RPBE gives a single Pd adatom at an A step (with a square microfacet) of Cu(111) an energy at the step's foot relative to the terrace of -0.671 eV.